DFT results

compound	space group	system	functional	remark	result	experimental value
CaF2	Fm-3m	Zr on Ca's site	DD-RSH-CAM	-	ZPL position for hole capture by a center of charge +1 8.89 eV; E$_{rel}$ (h⁺ capture at q = +1) 1.67 eV; mean energy of the phonons coupled to hole capture by a centre of charge +1 57 meV; HR factor S, lower limit (h⁺ capture, charge state +1) 29.5; classical nonradiative hole-trapping barrier (defect charge +1 before capture) 7.78 eV; luminescence peak if a centre of charge +1 captures a hole radiatively 7.22 eV	-
Ni$_2$AuSn$_4$	R$\bar{3}$m	r²SCAN geometry	r2SCAN + spin-orbit coupling + Boltzmann transport with a constant mean free path	the same calculation in r2SCAN missed its lab check; the mean Hall coefficient's sign depends on the scattering that is assumed; so anisotropic that a polycrystal's value can lie far from the mean	normal Hall coefficient at 295 K (low field along a, negative for n-type conduction) -0.515 ×10⁻¹⁰ m³/C; low-field ordinary Hall coeff. (295 K, B ∥ c, n-type negative) 0.739 ×10⁻¹⁰ m³/C; ordinary Hall effect (OHE) coefficient averaged over orientations at 295 K (weak field, negative for electrons) -0.097 ×10⁻¹⁰ m³/C	-
HCN adsorbed on Mo/Si-terminated tetragonal MoSi2(110)	-	-	RPBE//rev-vdW-DF2	the same calculation in rev-vdW-DF2 missed its lab check on binding energies	adsorption free energy in the harmonic approximation at 200 °C and 10 Pa -0.17 eV; adsorption free energy in the harmonic approximation at 300 °C and 10 Pa 0.09 eV; adsorption free energy in the harmonic approximation at 400 °C and 10 Pa 0.36 eV	-
NbSi2	P6422	(10-11) surface, outer planes as cut: Si/NbSi/Nb/NbSi at depths of 0.0/0.5/1.1/1.7 Å	rev-vdW-DF2	not checked against measurements	vacuum work function 4.66 eV	NbSi2 (P6222): work function 4.2 eV
(2×1) phase of Cl-covered Si(001)	-	band of the symmetric Si-Cl stretch of Cl bonded to Si (mixed with the Ge-Si stretch of Si bonded to three Cl and Ge; skeletal bend at Si bonded to three Cl and Ge; one mode per cell) at the reacting site after the step SiCl2(g) + Cl* → SiCl3* (at a surface Ge atom next to Si), simulation cell of 2.4 nm²	rev-vdW-DF2	not checked against measurements; the product may have lower forms	IR band intensity per simulation cell (electric field along the surface normal) 17 km/mol	-
F-covered amorphous Al$_2$O$_3$ (7.2 F atoms/nm²)	-	reaction Al* + 3 F* + 2 CH4(g) → Al vacancy + AlF(CH3)2(g) + 2 HF(g) at a top Al atom (originally bonded to 2 O and 2 F), cell area 1.11 nm²	rev-vdW-DF2//r2SCAN+rVV10	r2SCAN+rVV10 missed its lab check on which materials etch; one patch of a glass that a learned potential made; the surface is metastable, as it has a lower form	net reaction energy per atom removed 6.39 eV	-
indium gallium zinc oxide	P2/m	vanadium-for-gallium substitution, ordered cation arrangement, most stable geometry at each charge q	DD-r2SCAN	not checked against measurements	lowest eigenvalue of the elastic dipole tensor in charge state +2, with the Fermi level at the VBM (positive for lattice expansion) -0.5 eV; intermediate principal value of the force dipole tensor (elastic dipole, positive for dilation of the crystal) in the +2 charge state, E$_F$ at the valence band top 3.4 eV; P$_1$ in the +2 charge state for E$_F$ = E$_v$ (elastic dipole principal values ordered P$_1$ ≥ P$_2$ ≥ P$_3$, positive for dilatation of the crystal) 12.0 eV	-
CH$_2$CH* decomposition to CH$_2$* + CH* on an Si-terminated PtSi(011) slab with axes labelled so that b < a < c	-	-	harmonic transition-state theory on r2SCAN+rVV10//rev-vdW-DF2	the same calculation in rev-vdW-DF2 missed its lab check on barriers	log10 k$_f$(200 °C) in s⁻¹ -11.2; log10 k$_f$(300 °C) in s⁻¹ -7.2; log10 k$_f$(400 °C) in s⁻¹ -4.4	-
interstitial molecular H$_2$ in amorphous indium gallium oxide (In:Ga = 1:5)	-	averaged over void-adjacent sites	DD-PBE0	a learned potential made the glass; not checked against measurements	lowest barrier for an elementary H$_2$ migration step at charge 0 0.96 eV; minimum energy barrier for a single hop from H$_2$ to one H on a metal atom plus a hydroxyl, charge 0 0.88 eV	-
sulfur at the Σ7 (321)[$\bar{1}$11] symmetric tilt grain boundary in body-centered cubic molybdenum	-	one segregated atom for every 0.93 nm² of boundary	DFT (r2SCAN)	only its sign was checked against measurements	Rice-Wang ΔW$_{sep}$ per solute, most favorable free-surface site on either side of the fracture (< 0 embrittling) -2.08 eV; segregation-induced change in ideal work of fracture per unit area, solute at its most stable site on either fracture surface -0.36 J/m²	-
ion-pair production in the gas phase (e + Co(CO)(NO)(N$_2$) → Co(CO)(N$_2$)⁺ + NO⁻ + e)	-	-	ωB97M-V//ωB97X-D3(BJ)	not checked against measurements; spin-contaminated	E$_{th}$ (thermochemical, 0 K) 7.84 eV	-
SiBrI$_2$_ad → SiBrI_ad + I_ad on TiSi$_2$(021) (C49 phase, Si termination, axes b > c > a)	-	-	harmonic transition-state theory on rev-vdW-DF2	this method missed its lab check on barriers; the surface itself rearranges; an adsorbate has partly split; further bonds break past the saddle	log10 k$_f$(200 °C) in s⁻¹ 10.7; log10 k$_f$(300 °C) in s⁻¹ 11.0; log10 k$_f$(400 °C) in s⁻¹ 11.2	-
AlH(CH$_3$)$_2$Cl* → Al(CH$_3$)$_2$Cl* + H* on Al/Rh-terminated RhAl(110)	-	-	r2SCAN+rVV10//rev-vdW-DF2	this method puts whole depositions too far uphill; a bond is so stretched that an adsorbate may be little more than its pieces	reaction energy at infinite separation of the adsorbed species 0.02 eV	-
amorphous silicon oxyfluoride (SiOF) whose F atomic fraction is 7% (represented by Si$_{36}$F$_8$O$_{68}$)	-	one HF molecule, site of lowest insertion energy in one supercell, nearest atom of the unperturbed glass 2.61 Å from its center, tightest contact H–O 1.71 Å, thermal motion neglected	r2SCAN+rVV10	the glass is a bond-switching model	net charge of the molecule from Bader analysis -0.03 e; molecular bond length 0.949 Å; maximum atomic displacement of the glass 0.09 Å; glass-network distortion energy ΔE$_{dist}$ 0.06 eV	-
isolated neutral S–Br atom pair	-	Br → S (at rest), vs. E$_{lab}$, classical scattering on the repulsive part of V(r), lowest state found	scalar-relativistic r2SCAN	not checked against measurements	cross-section for nuclear stopping at an energy of 349 eV 544 eV Å²; cross-section for nuclear stopping at an energy of 1048 eV 951 eV Å²; cross-section for nuclear stopping at an energy of 3492 eV 1540 eV Å²; cross-section for nuclear stopping at an energy of 10477 eV 2190 eV Å²	-
free-standing wz-ZnO(11$\bar{2}$0) (bulk space group P6_3mc, thickness of 11 cation layers)	-	pristine surface	r2SCAN+rVV10	not checked against measurements	mean interplanar spacing of cation planes 1 and 2 over both film surfaces, indexed from each surface inwards 1.340 Å; mean interplanar spacing of cation planes 2 and 3 over both film surfaces, indexed from each surface inwards 1.687 Å; mean interplanar spacing of cation planes 3 and 4 over both film surfaces, indexed from each surface inwards 1.588 Å; mean interplanar spacing of cation planes 4 and 5 over both film surfaces, indexed from each surface inwards 1.627 Å; mean interplanar spacing of cation planes 5 and 6 over both film surfaces, indexed from each surface inwards 1.613 Å	-
gas-phase reaction Ti(C5Me5)H3 → Ti(C5Me5)H2 + H	-	-	a collision-limit estimate on r2SCAN-D4//PBE0-D3(BJ)	not checked against measurements; a structure keeps a stray imaginary mode	log10 of the upper limit to the high-pressure-limit rate constant (s⁻¹) at 200 °C -9.6; log10 of the upper limit to the high-pressure-limit rate constant (s⁻¹) at 300 °C -4.7; log10 of the upper limit to the high-pressure-limit rate constant (s⁻¹) at 400 °C -1.2	-
gas-phase dissociative electron attachment e⁻ + SbHMe → SbH + CH3⁻	-	-	r2SCAN-D4//ωB97X-D3(BJ)	not checked against measurements	E$_{th}$ (thermochemical, 0 K) 2.18 eV	-
Y substituting for Hf paired with an O vacancy at the 180° domain wall on (010) in polar orthorhombic (Pca2₁) HfO$_2$	-	wall conserving the tetragonal pattern and polar-layer registry, q = +1 complex involving a 3-coordinate O site, at (0, 0, 0) and (0.25, -0.25, 0.25) in the paraelectric parent cell, one per 53 Å² of wall	PBEsol on r2SCAN+rVV10 geometries	not checked against measurements; the wall slides freely from some places; the wall is held partway through a step, so it depends on the defects' spacing; uncorrected for its images' field, which can attract the wall	defect-to-DW binding energy (positive means attraction) 0.441 eV	-
bixbyite diindium trioxide	Ia$\bar{3}$	iron interstitial	DD-RSH-CAM	a lower state may be missing; this method missed its lab check on levels	emission FWHM at 300 K for hole capture in charge state +2 0.75 eV	-
amorphous multicomponent oxide with In, Ga and Zn cations in a mole ratio of 2:1:1	-	O atom (neighbours Ga at 1.83 Å (which has 4 O), Zn at 1.92 Å (4 O), In at 2.17 Å (5 O), In at 2.63 Å (6 O); 2.9 Å from the defect) at an O vacancy (charge +2; the missing O was bonded to 2 In and 1 Ga; nearest metals In at 2.3 Å, Ga at 2.4 Å, In at 2.4 Å, In at 2.7 Å and Ga at 3.5 Å)	DFT (r2SCAN)	such values missed their lab check; a learned potential made the glass; includes a lasting rearrangement of the glass	NQCC C_Q for ¹⁷O 4.31 MHz; EFG tensor asymmetry 0.30	-
monoclinic hafnium(IV) oxide	P2$_1$/c	aluminum-for-hafnium substitution neighboring a tin-for-hafnium substitution, charge -3, atom: Sn with 7 O at 2.17 to 2.71 Å, part of the defect	r2SCAN ΔSCF	such values missed their lab check, which had only other elements	Sn 3d core-level binding energy shift relative to substitutional Sn on the Hf site in charge state 0 -2.34 eV; Sn 3d initial-state CLS vs. Sn_Hf (q = 0) -2.21 eV; final-state contribution to the Sn 3d core-level shift relative to Sn on the Hf site in charge state 0 -0.13 eV	-
reaction Ru(EtCp)(dmpd)* → Ru(CH3C(CH)CHC(CH2)CH3)(EtCp)* + H* on Ru(0001) precovered with 7.5 NH per nm²	-	1.59 nm² cell, dmpd: 2,4-dimethylpentadienyl	r2SCAN+rVV10//rev-vdW-DF2	the same calculation in rev-vdW-DF2 missed its lab check on clean surfaces' barriers; it binds differently on the clean surface	difference in gas-referenced transition-state energy between the covered and clean surfaces (covered − clean) 0.94 eV	-
α-cristobalite SiO$_2$(101) with a surface F concentration of 4.9 × 10¹⁴ atoms/cm²	-	etch step (*O)SiF3 + CF2(g) → SiF3-CF2-*O (CF2 inserting into the Si-O back bond; once the site has reacted with 2 HF), in-plane cell area of 1.63 nm²	transition-state theory on HSE06-D3(BJ)//r2SCAN+rVV10 with a ωB97M-V cluster correction	r2SCAN+rVV10 missed its lab check on barriers	log10 of the reaction rate per free site in s⁻¹ from the gas phase at 1 Torr and 25 °C -13.7; log10 of the reaction rate per free site in s⁻¹ from the gas phase at 1 Torr and 250 °C -7.7; log10 of the reaction rate per free site in s⁻¹ from the gas phase at 1 Torr and 600 °C -4.3; log10 of the rate constant in s⁻¹ for passage from the adsorbed state through the TS at 25 °C -9.4; log10 of the rate constant in s⁻¹ for passage from the adsorbed state through the TS at 250 °C -0.8; log10 of the rate constant in s⁻¹ for passage from the adsorbed state through the TS at 600 °C 3.8	-
fivefold site on the (100) surface of ScF$_3$	-	ligand transfer F* + HCl → Cl* + HF, which hands Cl to a top Sc atom (originally bonded to 5 F), cell area 1.62 nm²	ωB97M-V//r2SCAN+rVV10	r2SCAN+rVV10 missed its lab check on barriers; a barrierless path may exist; a higher saddle may lie on the way; a lower path may exist; the saddle covers only a later part of the step; the saddle may be that of another motion	E$_{TS}$ − E$_{IS}$ 0.59 eV; transition-state energy relative to the separated reactants -0.31 eV; overall barrier height with desorption, max(E$_j$ − E$_i$) for state j after state i 0.88 eV	-
bare TiN(100) surface	-	Si atom (in Cl2HSi; bonded to H and 2 Cl, and to Ti of the surface) of reacted SiHCl3 (split into Cl2HSi (on Ti) and Cl (on Ti)), adsorbed at a surface density of 0.86 × 10¹⁴ per cm²	RPBE ΔSCF on r2SCAN+rVV10 geometries	not checked against measurements; other products may be lower	Si 2p3/2 core-level shift relative to Si bonded to H and 3 Cl in gas-phase SiHCl$_3$, with the work function of the adsorbate-free surface added -5.58 eV	-
F atom loss from gaseous HfF$_4$(NH$_3$) to form HfF$_3$(NH$_3$)	-	-	PBE0-D3(BJ)//ωB97X-D3(BJ)	not checked against measurements	BDE at 0 K 6.86 eV	-
a Ga dangling bond (backed by three N) near the interface of SiO2 on the polar faces of GaN	-	0.7 Å into the GaN from interface 1, the Ga face, (0001), of GaN against SiO2, total charge 0, reaction: Ga-H + H′2 → Ga-H′ + HH′	r2SCAN+rVV10	one path at one site in one model; an end point may not be fully relaxed; the path dips below its end; not checked against measurements	energy of the final state with respect to the neutral passivated site alone and a free H$_2$ molecule -0.05 eV	-
amorphous In-Zn oxide (In:Zn = 1:1)	-	Zn atom (bonded to 4 O at 1.94 to 2.10 Å), defect-free, quenched sample 3	LAK on r2SCAN geometries	such values missed their lab check; a learned potential made the glass; the sign means little, as η is near 1	nuclear quadrupole coupling constant C_Q of ⁶⁷Zn 24.4 MHz	-
CH$_3$NCH$_2$CH$_2$N adsorbed on the Al/Ni-terminated NiAl(110) surface	-	-	optB88-vdW//rev-vdW-DF2	the same calculation in rev-vdW-DF2 missed its lab check	ΔE$_{form}$ with CH$_4$, NH$_3$ and H$_2$ gases as the energy reference 2.39 eV	-
amorphous multicomponent oxide with In, Ga and Zn cations in a mole ratio of 1:1:2	-	O atom (bonded to 1 In, 1 Ga and 2 Zn at 1.90 to 2.30 Å), defect-free quenched configuration #6	DFT (r2SCAN)	such values missed their lab check; a learned potential made the glass	NQCC C_Q for ¹⁷O 4.06 MHz; EFG tensor asymmetry 0.60	-
amorphous multicomponent oxide with In, Ga and Zn cations in a mole ratio of 3:1:1	-	O atom (bonded to 3 In and 1 Ga; 2.86 Å from the defect) at an O vacancy holding one H (charge +1; as H on metal; the missing O was bonded to 2 In and 1 Ga; nearest metals Ga at 1.6 Å, In at 2.2 Å, In at 2.6 Å, In at 3.2 Å and In at 3.6 Å)	DFT (r2SCAN)	not checked against measurements; a learned potential made the glass; without the cell's charged background, about 0.2 eV higher per unit of positive charge; with the core hole its sign may differ	initial-state O 1s core-level shift (CLS) from the mean O binding energy in the defect-free film -0.03 eV; O 1s BE shift (initial state only, same atom, defective minus pristine) 0.09 eV	-